DFT results

Sc$_{2}$RuAl$_{3}$ (P6$_{3}$/mmc, No. 194), neutral scandium vacancy defect, at the Sc-rich extreme by DFT (r2SCAN) -> formation energy before relaxation 3.30 eV, change in net magnetic moment -2.1 Bohr magnetons
ZrIn$_{3}$ (I4/mmm, No. 139), neutral zirconium vacancy defect, at the Zr-rich extreme by DFT (r2SCAN) -> formation energy before relaxation 1.64 eV, change in net magnetic moment 0.0 Bohr magnetons
SrCuSeF (P4/nmm, No. 129), neutral selenium vacancy defect, at the Se-rich extreme by DFT (r2SCAN) -> formation energy before relaxation 3.72 eV, change in net magnetic moment 0.0 Bohr magnetons
C$_{6}$H$_{8}$CdCl$_{2}$N$_{2}$ (P2$_{1}$/m, No. 11), neutral chlorine vacancy defect, in the chlorine-rich limit, 2e position at fractional coordinates 0.11, 0.25, 0.85 by r2SCAN+rVV10 -> formation energy before relaxation 4.15 eV, change in net magnetic moment 1 Bohr magnetons
SrAg$_{2}$V$_{4}$O$_{12}$ (P4/nbm, No. 125), neutral vanadium vacancy defect, at the V-rich extreme by DFT (r2SCAN) -> formation energy before relaxation 15.62 eV, change in net magnetic moment 1 Bohr magnetons
ScNiGe (Pnma, No. 62), neutral germanium vacancy defect, at the Ge-rich extreme by DFT (r2SCAN) -> formation energy before relaxation 3.46 eV, change in net magnetic moment 0.0 Bohr magnetons
La3Pd4Zn4 (Immm), neutral La vacancy, site 4j at 0.5 0 0.37, La-rich by DFT (r2SCAN) -> formation energy before relaxation 3.32 eV, change in net magnetic moment 0.0 Bohr magnetons
CsPO$_{2}$F$_{2}$ (cesium difluorophosphate) (Pnma, No. 62), neutral phosphorus vacancy defect, at the P-rich extreme by DFT (r2SCAN) -> formation energy before relaxation 16.42 eV, change in net magnetic moment 1 Bohr magnetons